Relaxed structures from a DFT study of Co on Ag's site at the 1/2⟨110⟩ edge dislocation in Ag (Fm-3m)

They can include metastable forms and reference structures, such as a clean host or a free molecule. Learned potentials proposed many of the starting structures, and made any amorphous part.

The defect in the dipole's cell (Ag743Co, net moment 1.6 μB), relaxed in PBEsol with the first 502 atoms held:
744
Lattice="44.7243 0 0 0.0742 28.0606 2.4825 0 0 9.93" pbc="T T T"
Ag 2.851 1.278 0.74
Ag 5.831 1.37 0.713
Ag 8.823 1.406 0.7
Ag 11.834 1.407 0.698
Ag 14.84 1.382 0.706
Ag 21.371 8.113 0.733
Ag 38.652 0.923 0.821
Ag 41.619 1.02 0.801
Ag 44.594 1.149 0.772
Ag 2.205 8.219 0.763
Ag 18.615 8.267 0.823
Ag 4.942 8.344 0.886
Ag 15.89 8.344 0.969
Ag 7.666 8.354 1.034
Ag 10.408 8.318 1.119
Ag 13.159 8.323 1.093
Ag 7.291 3.689 1.427
Ag 10.323 3.689 1.405
Ag 13.361 3.683 1.412
Ag 16.388 3.652 1.448
Ag 1.283 3.509 1.516
Ag 19.396 3.549 1.497
Ag 4.277 3.631 1.471
Ag 28.517 10.221 1.529
Ag 31.339 10.193 1.513
Ag 34.165 10.188 1.512
Ag 36.99 10.206 1.524
Ag 39.812 10.262 1.542
Ag 34.188 3.17 1.587
Ag 37.128 3.201 1.586
Ag 40.073 3.27 1.574
Ag 43.03 3.377 1.551
Ag 25.702 10.288 1.553
Ag 22.903 10.407 1.585
Ag 42.62 10.367 1.566
Ag 0.684 10.513 1.605
Ag 20.121 10.562 1.635
Ag 39.712 17.345 1.584
Ag 3.462 10.659 1.667
Ag 6.243 10.733 1.748
Ag 17.342 10.686 1.708
Ag 42.49 17.479 1.653
Ag 0.55 17.631 1.697
Ag 3.353 17.748 1.724
Ag 6.171 17.817 1.743
Ag 14.646 17.824 1.748
Ag 9.02 10.729 1.817
Ag 11.79 10.718 1.832
Ag 14.562 10.723 1.789
Ag 8.997 17.844 1.758
Ag 11.822 17.844 1.761
Ag 8.808 5.973 2.09
Ag 11.844 5.965 2.076
Ag 14.892 5.957 2.115
Ag 17.975 5.896 2.209
Ag 5.738 5.956 2.161
Ag 41.464 5.625 2.344
Ag 23.972 5.651 2.331
Ag 44.409 5.737 2.311
Ag 21.005 5.773 2.288
Ag 2.676 5.865 2.253
Ag 38.246 19.675 2.345
Ag 29.819 5.511 2.363
Ag 32.726 5.492 2.366
Ag 35.631 5.503 2.367
Ag 38.542 5.545 2.361
Ag 26.904 5.562 2.354
Ag 35.565 12.558 2.35
Ag 38.371 12.588 2.378
Ag 41.173 12.672 2.41
Ag 43.964 12.809 2.443
Ag 7.437 27.154 2.445
Ag 10.408 27.176 2.444
Ag 13.383 27.163 2.445
Ag 2.026 12.96 2.481
Ag 18.78 12.996 2.5
Ag 4.818 13.067 2.527
Ag 40.976 19.775 2.482
Ag 40.269 26.726 2.541
Ag 43.249 26.849 2.509
Ag 1.503 26.981 2.479
Ag 4.472 27.089 2.455
Ag 7.614 13.105 2.576
Ag 10.404 13.104 2.605
Ag 13.193 13.098 2.594
Ag 15.985 13.076 2.55
Ag 43.745 19.926 2.555
Ag 1.839 20.052 2.575
Ag 4.688 20.14 2.578
Ag 7.549 20.188 2.581
Ag 10.413 20.203 2.584
Ag 13.275 20.193 2.583
Ag 37.287 26.649 2.564
Ag 1.36 1.215 3.238
Ag 4.34 1.331 3.207
Ag 7.325 1.394 3.187
Ag 10.328 1.41 3.181
Ag 13.339 1.399 3.183
Ag 16.335 1.353 3.197
Ag 31.307 7.837 3.17
Ag 34.17 7.833 3.171
Ag 25.595 7.933 3.179
Ag 28.447 7.867 3.174
Ag 37.033 7.854 3.174
Ag 39.893 7.911 3.177
Ag 22.768 8.042 3.195
Ag 42.737 8.008 3.181
Ag 0.821 8.142 3.21
Ag 36.953 14.933 3.188
Ag 39.749 14.986 3.238
Ag 37.169 0.891 3.308
Ag 40.134 0.966 3.295
Ag 43.105 1.082 3.269
Ag 19.987 8.192 3.252
Ag 3.578 8.291 3.299
Ag 42.539 15.107 3.282
Ag 0.601 15.26 3.319
Ag 17.251 8.322 3.375
Ag 6.304 8.363 3.445
Ag 3.395 15.386 3.351
Ag 6.198 15.457 3.383
Ag 9.004 15.478 3.409
Ag 11.808 15.476 3.415
Ag 14.612 15.46 3.395
Ag 0.195 22.325 3.434
Ag 3.134 22.431 3.405
Ag 6.052 22.502 3.391
Ag 8.961 22.537 3.387
Ag 11.866 22.54 3.388
Ag 14.774 22.515 3.392
Ag 14.527 8.338 3.522
Ag 41.941 22.197 3.485
Ag 9.034 8.334 3.572
Ag 11.785 8.315 3.603
Ag 38.895 22.092 3.571
Ag 5.781 3.67 3.93
Ag 8.806 3.692 3.894
Ag 11.843 3.686 3.887
Ag 14.876 3.675 3.91
Ag 41.549 3.32 4.047
Ag 44.516 3.442 4.017
Ag 2.778 3.575 3.977
Ag 17.894 3.609 3.955
Ag 27.108 10.249 4.022
Ag 29.928 10.204 4.002
Ag 32.752 10.188 3.993
Ag 35.578 10.193 3.999
Ag 38.402 10.228 4.015
Ag 24.3 10.341 4.05
Ag 41.218 10.309 4.035
Ag 38.321 17.31 4.025
Ag 35.658 3.181 4.069
Ag 38.599 3.23 4.064
Ag 44.016 10.436 4.065
Ag 21.511 10.482 4.09
Ag 2.073 10.59 4.115
Ag 41.101 17.405 4.104
Ag 18.733 10.634 4.151
Ag 4.852 10.708 4.189
Ag 15.952 10.715 4.233
Ag 43.88 17.557 4.16
Ag 1.949 17.695 4.195
Ag 4.76 17.789 4.216
Ag 7.584 17.835 4.234
Ag 10.41 17.846 4.244
Ag 13.234 17.837 4.239
Ag 43.327 24.556 4.23
Ag 1.575 24.684 4.197
Ag 4.529 24.784 4.176
Ag 7.472 24.844 4.168
Ag 10.412 24.866 4.168
Ag 13.353 24.854 4.169
Ag 7.633 10.738 4.27
Ag 10.406 10.721 4.314
Ag 13.175 10.72 4.3
Ag 40.337 24.427 4.273
Ag 16.433 5.937 4.64
Ag 7.278 5.972 4.6
Ag 10.327 5.968 4.559
Ag 13.363 5.963 4.571
Ag 19.499 5.839 4.736
Ag 4.199 5.92 4.693
Ag 28.363 5.532 4.842
Ag 31.273 5.498 4.847
Ag 34.178 5.494 4.849
Ag 37.086 5.52 4.848
Ag 25.441 5.602 4.827
Ag 40.001 5.581 4.837
Ag 22.495 5.708 4.795
Ag 42.932 5.678 4.812
Ag 1.173 5.801 4.769
Ag 34.163 12.555 4.823
Ag 36.968 12.568 4.845
Ag 39.773 12.623 4.877
Ag 42.57 12.736 4.909
Ag 0.633 12.886 4.944
Ag 39.609 19.711 4.902
Ag 2.988 27.04 4.948
Ag 5.954 27.127 4.931
Ag 14.869 27.143 4.93
Ag 8.922 27.17 4.926
Ag 11.896 27.174 4.927
Ag 3.421 13.022 4.986
Ag 17.383 13.045 5.007
Ag 6.216 13.094 5.035
Ag 42.354 19.851 5.01
Ag 38.779 26.68 5.037
Ag 41.759 26.784 5.008
Ag 44.739 26.916 4.976
Ag 9.01 13.107 5.078
Ag 11.798 13.101 5.087
Ag 14.588 13.092 5.058
Ag 0.425 19.994 5.052
Ag 3.261 20.101 5.06
Ag 6.118 20.168 5.062
Ag 8.981 20.199 5.065
Ag 11.844 20.201 5.067
Ag 14.705 20.178 5.064
Ag 35.556 14.927 5.65
Ag 44.594 1.149 5.736
Ag 2.851 1.278 5.705
Ag 5.831 1.37 5.678
Ag 8.823 1.406 5.665
Ag 11.834 1.407 5.663
Ag 14.84 1.382 5.671
Ag 29.877 7.848 5.654
Ag 32.739 7.832 5.652
Ag 35.602 7.84 5.655
Ag 27.019 7.895 5.659
Ag 38.464 7.878 5.658
Ag 24.177 7.982 5.667
Ag 41.318 7.954 5.66
Ag 21.371 8.113 5.698
Ag 44.147 8.07 5.673
Ag 2.206 8.219 5.728
Ag 38.352 14.95 5.695
Ag 41.145 15.039 5.744
Ag 38.651 0.923 5.786
Ag 41.619 1.02 5.766
Ag 18.615 8.267 5.788
Ag 43.932 15.184 5.784
Ag 1.997 15.329 5.818
Ag 4.796 15.429 5.849
Ag 4.942 8.344 5.851
Ag 15.89 8.344 5.934
Ag 16.013 15.44 5.86
Ag 7.601 15.472 5.88
Ag 10.407 15.479 5.898
Ag 13.21 15.471 5.89
Ag 43.437 22.262 5.939
Ag 1.668 22.382 5.9
Ag 4.594 22.471 5.879
Ag 7.507 22.523 5.871
Ag 10.414 22.542 5.87
Ag 13.32 22.531 5.872
Ag 7.666 8.354 5.999
Ag 40.428 22.137 6.005
Ag 10.408 8.318 6.084
Ag 13.159 8.323 6.058
Ag 4.277 3.631 6.436
Ag 7.291 3.689 6.392
Ag 10.324 3.689 6.37
Ag 13.361 3.683 6.378
Ag 16.388 3.652 6.413
Ag 40.073 3.27 6.54
Ag 43.03 3.377 6.516
Ag 1.283 3.509 6.481
Ag 19.396 3.549 6.462
Ag 28.517 10.221 6.494
Ag 31.34 10.193 6.478
Ag 34.165 10.188 6.477
Ag 36.99 10.206 6.489
Ag 25.702 10.289 6.518
Ag 39.812 10.262 6.507
Ag 42.62 10.367 6.531
Ag 39.712 17.345 6.549
Ag 34.188 3.17 6.552
Ag 37.128 3.201 6.55
Ag 22.903 10.407 6.55
Ag 0.684 10.512 6.57
Ag 20.121 10.562 6.6
Ag 3.462 10.659 6.632
Ag 42.49 17.479 6.618
Ag 8.942 24.859 6.65
Ag 6.243 10.733 6.713
Ag 17.343 10.687 6.673
Ag 0.55 17.631 6.662
Ag 3.353 17.748 6.689
Ag 6.171 17.817 6.708
Ag 8.997 17.844 6.723
Ag 11.822 17.844 6.725
Ag 14.646 17.824 6.713
Ag 41.834 24.489 6.733
Ag 0.092 24.622 6.695
Ag 3.054 24.738 6.667
Ag 6.001 24.819 6.653
Ag 14.825 24.834 6.654
Ag 11.883 24.864 6.651
Ag 9.02 10.73 6.781
Ag 11.79 10.718 6.797
Ag 14.563 10.723 6.754
Ag 38.835 24.379 6.779
Ag 11.843 5.965 7.041
Ag 5.738 5.956 7.126
Ag 8.807 5.973 7.055
Ag 14.893 5.957 7.08
Ag 2.676 5.865 7.218
Ag 17.974 5.896 7.174
Ag 29.819 5.511 7.328
Ag 32.726 5.492 7.331
Ag 35.631 5.503 7.332
Ag 38.542 5.546 7.326
Ag 26.904 5.562 7.319
Ag 41.464 5.625 7.309
Ag 23.972 5.651 7.296
Ag 44.409 5.737 7.276
Ag 21.005 5.773 7.252
Ag 35.565 12.558 7.314
Ag 38.371 12.589 7.343
Ag 38.246 19.675 7.31
Ag 41.173 12.673 7.375
Ag 43.964 12.809 7.408
Ag 2.026 12.96 7.446
Ag 40.976 19.775 7.447
Ag 1.503 26.981 7.444
Ag 4.472 27.089 7.42
Ag 7.437 27.154 7.41
Ag 10.408 27.176 7.409
Ag 13.383 27.163 7.411
Ag 18.78 12.996 7.465
Ag 4.818 13.067 7.492
Ag 7.614 13.105 7.541
Ag 15.985 13.076 7.515
Ag 43.745 19.926 7.52
Ag 1.839 20.052 7.54
Ag 4.688 20.14 7.543
Ag 7.549 20.188 7.546
Ag 10.413 20.203 7.549
Ag 13.275 20.193 7.548
Ag 37.287 26.649 7.529
Ag 40.269 26.726 7.506
Ag 43.249 26.849 7.474
Ag 10.404 13.104 7.57
Ag 13.192 13.098 7.559
Ag 10.327 1.41 8.146
Ag 13.339 1.398 8.148
Ag 31.307 7.837 8.135
Ag 34.17 7.833 8.136
Ag 25.595 7.933 8.144
Ag 28.447 7.867 8.139
Ag 37.033 7.854 8.139
Ag 39.893 7.911 8.141
Ag 42.737 8.008 8.146
Ag 43.105 1.082 8.234
Ag 1.36 1.215 8.203
Ag 4.34 1.331 8.172
Ag 7.325 1.394 8.152
Ag 16.335 1.353 8.162
Ag 22.768 8.043 8.16
Ag 0.821 8.142 8.175
Ag 19.987 8.192 8.217
Ag 36.954 14.932 8.153
Ag 39.749 14.986 8.203
Ag 42.539 15.107 8.247
Ag 37.169 0.891 8.273
Ag 40.134 0.966 8.26
Ag 3.578 8.291 8.264
Ag 17.251 8.322 8.34
Ag 0.601 15.26 8.284
Ag 3.395 15.386 8.316
Ag 6.198 15.457 8.348
Ag 6.304 8.363 8.41
Ag 9.004 15.478 8.374
Ag 11.808 15.476 8.38
Ag 14.612 15.46 8.36
Ag 41.941 22.198 8.45
Ag 0.196 22.325 8.399
Ag 3.134 22.43 8.37
Ag 6.052 22.502 8.356
Ag 8.961 22.537 8.352
Ag 11.866 22.54 8.353
Ag 14.774 22.515 8.357
Ag 9.034 8.333 8.537
Ag 14.527 8.338 8.487
Ag 38.895 22.092 8.536
Ag 11.785 8.315 8.568
Ag 2.778 3.575 8.942
Ag 17.894 3.609 8.92
Ag 5.782 3.67 8.895
Ag 8.805 3.692 8.86
Ag 11.843 3.686 8.852
Ag 14.877 3.675 8.874
Ag 35.658 3.181 9.034
Ag 38.599 3.23 9.029
Ag 41.55 3.319 9.012
Ag 44.516 3.442 8.982
Ag 27.108 10.249 8.987
Ag 29.928 10.204 8.967
Ag 32.752 10.188 8.958
Ag 35.578 10.193 8.964
Ag 38.402 10.228 8.98
Ag 24.3 10.341 9.015
Ag 41.218 10.309 9
Ag 44.016 10.436 9.03
Ag 38.321 17.309 8.989
Ag 21.51 10.483 9.055
Ag 2.073 10.59 9.08
Ag 18.732 10.634 9.116
Ag 41.101 17.405 9.068
Ag 43.88 17.557 9.124
Ag 4.529 24.783 9.141
Ag 7.472 24.844 9.133
Ag 10.413 24.866 9.133
Ag 13.353 24.854 9.134
Ag 4.852 10.708 9.154
Ag 7.633 10.737 9.235
Ag 15.952 10.715 9.198
Ag 1.949 17.695 9.159
Ag 4.761 17.789 9.18
Ag 7.584 17.835 9.198
Ag 10.41 17.847 9.208
Ag 13.234 17.837 9.203
Ag 40.337 24.427 9.238
Ag 43.327 24.556 9.195
Ag 1.575 24.684 9.162
Ag 10.405 10.721 9.279
Ag 13.175 10.721 9.265
Ag 10.328 5.968 9.524
Ag 13.363 5.963 9.535
Ag 16.434 5.937 9.606
Ag 7.278 5.973 9.566
Ag 1.173 5.801 9.734
Ag 19.5 5.839 9.701
Ag 4.199 5.92 9.658
Ag 28.363 5.532 9.807
Ag 31.273 5.498 9.812
Ag 34.178 5.494 9.814
Ag 37.086 5.52 9.813
Ag 25.441 5.602 9.792
Ag 40.001 5.581 9.802
Ag 22.495 5.708 9.76
Ag 42.932 5.678 9.777
Ag 34.163 12.555 9.788
Ag 36.968 12.568 9.81
Ag 39.773 12.623 9.842
Ag 42.57 12.736 9.874
Ag 0.633 12.886 9.909
Ag 39.609 19.711 9.866
Ag 44.739 26.916 9.94
Ag 2.988 27.04 9.912
Ag 5.954 27.127 9.895
Ag 14.869 27.143 9.894
Ag 8.921 27.17 9.89
Ag 11.896 27.174 9.892
Ag 3.421 13.022 9.951
Ag 17.383 13.045 9.972
Ag 6.216 13.094 10
Ag 9.01 13.106 10.043
Ag 14.588 13.092 10.023
Ag 42.354 19.851 9.974
Ag 0.425 19.994 10.016
Ag 3.261 20.101 10.024
Ag 6.118 20.168 10.026
Ag 8.981 20.199 10.029
Ag 11.844 20.201 10.031
Ag 14.705 20.178 10.028
Ag 38.779 26.68 10.001
Ag 41.759 26.784 9.972
Ag 11.798 13.101 10.052
Ag 29.877 7.848 10.619
Ag 32.739 7.832 10.617
Ag 35.602 7.84 10.62
Ag 27.019 7.895 10.624
Ag 38.464 7.878 10.623
Ag 24.177 7.982 10.632
Ag 41.318 7.954 10.625
Ag 44.147 8.07 10.638
Ag 35.557 14.928 10.613
Ag 38.352 14.95 10.66
Ag 41.145 15.039 10.708
Ag 43.932 15.184 10.748
Ag 1.997 15.329 10.782
Ag 4.796 15.429 10.813
Ag 16.014 15.439 10.824
Ag 7.601 15.472 10.844
Ag 4.595 22.471 10.843
Ag 7.507 22.523 10.835
Ag 10.414 22.542 10.834
Ag 13.32 22.531 10.836
Ag 10.406 15.479 10.862
Ag 13.21 15.471 10.854
Ag 43.437 22.262 10.903
Ag 1.668 22.382 10.864
Ag 40.428 22.137 10.969
Ag 3.054 24.739 11.631
Ag 6.002 24.819 11.617
Ag 14.825 24.834 11.618
Ag 8.943 24.859 11.614
Ag 11.883 24.864 11.615
Ag 38.835 24.379 11.743
Ag 41.834 24.489 11.697
Ag 0.092 24.622 11.659
Ag 17.828 1.309 0.728
Ag 26.766 0.941 0.819
Ag 29.734 0.875 0.828
Ag 32.711 0.856 0.828
Ag 35.684 0.869 0.827
Ag 23.794 1.049 0.796
Ag 20.812 1.186 0.762
Ag 22.385 3.412 1.539
Ag 28.304 3.213 1.583
Ag 31.246 3.172 1.586
Ag 25.352 3.293 1.568
Ag 25.84 17.397 1.591
Ag 23.061 17.52 1.655
Ag 20.272 17.664 1.699
Ag 17.466 17.769 1.727
Ag 30.03 19.694 2.219
Ag 32.775 19.72 2.15
Ag 35.521 19.694 2.202
Ag 32.761 12.555 2.338
Ag 27.153 12.616 2.386
Ag 29.956 12.57 2.354
Ag 24.358 12.713 2.422
Ag 27.298 19.791 2.388
Ag 21.569 12.855 2.459
Ag 24.577 19.813 2.486
Ag 25.286 26.75 2.539
Ag 22.305 26.883 2.505
Ag 19.326 27.013 2.471
Ag 16.355 27.111 2.451
Ag 21.809 19.961 2.554
Ag 18.988 20.08 2.574
Ag 16.136 20.155 2.58
Ag 31.272 26.628 2.575
Ag 34.283 26.621 2.569
Ag 28.267 26.659 2.563
Ag 19.321 1.251 3.227
Ag 31.375 14.929 3.156
Ag 34.162 14.928 3.153
Ag 25.789 15.028 3.244
Ag 28.58 14.957 3.193
Ag 28.251 0.9 3.307
Ag 31.217 0.855 3.307
Ag 34.196 0.855 3.309
Ag 25.282 0.99 3.292
Ag 22.305 1.116 3.261
Ag 23.003 15.153 3.289
Ag 20.214 15.298 3.326
Ag 17.416 15.407 3.36
Ag 20.642 22.356 3.432
Ag 17.696 22.454 3.404
Co 26.584 22.142 3.531
Ag 23.648 22.229 3.486
Ag 29.666 22.06 3.636
Ag 32.755 22.066 3.677
Ag 35.81 22.061 3.654
Ag 32.775 17.312 3.922
Ag 35.544 17.301 3.949
Ag 23.872 3.348 4.038
Ag 20.892 3.481 4.003
Ag 30.006 17.3 3.956
Ag 27.222 17.358 4.028
Ag 26.83 3.248 4.059
Ag 29.776 3.187 4.067
Ag 32.716 3.164 4.069
Ag 24.452 17.459 4.11
Ag 21.67 17.596 4.162
Ag 18.872 17.723 4.197
Ag 16.058 17.802 4.22
Ag 22.234 24.585 4.225
Ag 19.256 24.713 4.192
Ag 16.299 24.804 4.174
Ag 28.164 24.319 4.287
Ag 31.233 24.333 4.341
Ag 34.287 24.339 4.343
Ag 25.241 24.426 4.257
Ag 37.326 24.35 4.317
Ag 34.154 19.713 4.644
Ag 31.408 19.708 4.652
Ag 36.887 19.675 4.75
Ag 31.36 12.558 4.826
Ag 28.687 19.669 4.773
Ag 28.554 12.586 4.851
Ag 25.754 12.657 4.886
Ag 22.963 12.78 4.922
Ag 25.974 19.826 4.884
Ag 17.841 27.067 4.941
Ag 20.175 12.93 4.961
Ag 23.208 19.887 5.011
Ag 20.407 20.026 5.05
Ag 29.749 26.619 5.044
Ag 26.778 26.695 5.035
Ag 23.805 26.807 5.001
Ag 20.817 26.949 4.968
Ag 17.566 20.123 5.06
Ag 32.771 26.616 5.053
Ag 35.786 26.628 5.05
Ag 32.768 14.931 5.632
Ag 20.813 1.185 5.726
Ag 17.828 1.309 5.692
Ag 29.979 14.932 5.654
Ag 27.184 14.981 5.699
Ag 24.395 15.083 5.749
Ag 26.767 0.946 5.785
Ag 29.738 0.88 5.793
Ag 32.706 0.851 5.79
Ag 35.682 0.867 5.791
Ag 23.792 1.054 5.762
Ag 21.608 15.226 5.791
Ag 18.815 15.36 5.825
Ag 22.122 22.296 5.935
Ag 19.163 22.409 5.898
Ag 16.233 22.488 5.879
Ag 28.084 22.074 6.014
Ag 25.133 22.191 5.965
Ag 31.224 22.061 6.145
Ag 37.35 22.068 6.102
Ag 34.282 22.064 6.155
Ag 31.389 17.311 6.415
Ag 34.158 17.31 6.41
Ag 28.305 3.215 6.548
Ag 25.353 3.295 6.534
Ag 22.384 3.414 6.505
Ag 28.616 17.306 6.474
Ag 36.931 17.296 6.466
Ag 25.837 17.398 6.543
Ag 31.248 3.174 6.551
Ag 23.06 17.522 6.62
Ag 20.272 17.665 6.663
Ag 17.466 17.769 6.692
Ag 23.724 24.523 6.728
Ag 20.74 24.654 6.689
Ag 17.775 24.764 6.663
Ag 29.698 24.33 6.798
Ag 32.757 24.337 6.826
Ag 35.809 24.341 6.816
Ag 26.713 24.415 6.79
Ag 32.777 19.72 7.115
Ag 30.036 19.692 7.189
Ag 35.522 19.694 7.168
Ag 29.957 12.568 7.32
Ag 32.761 12.557 7.304
Ag 27.316 19.698 7.323
Ag 27.154 12.614 7.35
Ag 24.358 12.711 7.386
Ag 21.569 12.854 7.424
Ag 24.589 19.826 7.441
Ag 19.327 27.013 7.436
Ag 16.355 27.111 7.416
Ag 21.812 19.962 7.517
Ag 18.989 20.079 7.539
Ag 16.137 20.155 7.544
Ag 31.257 26.617 7.529
Ag 34.278 26.618 7.533
Ag 28.273 26.666 7.534
Ag 25.287 26.758 7.51
Ag 22.307 26.884 7.467
Ag 31.372 14.936 8.122
Ag 34.161 14.929 8.118
Ag 22.302 1.119 8.228
Ag 19.32 1.252 8.191
Ag 28.582 14.949 8.16
Ag 25.79 15.022 8.206
Ag 28.251 0.906 8.273
Ag 31.225 0.865 8.277
Ag 34.197 0.856 8.273
Ag 25.281 0.992 8.257
Ag 23.002 15.151 8.254
Ag 20.213 15.298 8.291
Ag 17.416 15.407 8.325
Ag 20.638 22.356 8.397
Ag 17.695 22.454 8.369
Ag 26.644 22.118 8.527
Ag 23.625 22.235 8.451
Ag 29.686 22.072 8.599
Ag 32.756 22.067 8.641
Ag 35.81 22.061 8.619
Ag 29.999 17.314 8.926
Ag 32.771 17.316 8.888
Ag 35.542 17.301 8.914
Ag 26.83 3.249 9.025
Ag 29.776 3.188 9.033
Ag 32.719 3.168 9.034
Ag 23.871 3.349 9.004
Ag 20.892 3.482 8.968
Ag 27.225 17.34 8.994
Ag 24.449 17.448 9.068
Ag 21.667 17.594 9.127
Ag 16.299 24.804 9.14
Ag 18.871 17.723 9.161
Ag 16.058 17.802 9.186
Ag 25.217 24.455 9.248
Ag 22.228 24.588 9.19
Ag 19.254 24.714 9.157
Ag 31.236 24.34 9.3
Ag 34.286 24.34 9.307
Ag 28.217 24.373 9.293
Ag 37.325 24.35 9.282
Ag 31.399 19.714 9.62
Ag 34.15 19.713 9.608
Ag 28.663 19.705 9.743
Ag 36.886 19.675 9.715
Ag 28.555 12.587 9.817
Ag 31.359 12.562 9.791
Ag 25.755 12.656 9.851
Ag 22.963 12.779 9.888
Ag 20.175 12.93 9.926
Ag 25.946 19.743 9.878
Ag 20.815 26.951 9.933
Ag 17.839 27.068 9.906
Ag 23.201 19.888 9.971
Ag 20.404 20.026 10.015
Ag 17.564 20.122 10.025
Ag 29.771 26.644 10.02
Ag 32.771 26.618 10.016
Ag 35.786 26.629 10.014
Ag 26.778 26.702 10.006
Ag 23.794 26.817 9.971
Ag 29.976 14.943 10.621
Ag 32.767 14.932 10.597
Ag 27.185 14.984 10.666
Ag 24.396 15.083 10.714
Ag 21.608 15.225 10.756
Ag 18.816 15.36 10.79
Ag 16.233 22.489 10.844
Ag 22.126 22.294 10.905
Ag 19.163 22.41 10.863
Ag 25.165 22.165 11.011
Ag 28.155 22.109 11.096
Ag 31.231 22.067 11.116
Ag 34.282 22.065 11.12
Ag 37.349 22.068 11.067
Ag 28.604 17.337 11.444
Ag 31.385 17.313 11.381
Ag 34.157 17.31 11.375
Ag 36.931 17.297 11.43
Ag 17.776 24.764 11.629
Ag 23.716 24.519 11.693
Ag 20.74 24.653 11.654
Ag 32.764 24.342 11.793
Ag 35.808 24.342 11.781
Ag 26.708 24.388 11.767
Ag 29.738 24.357 11.782
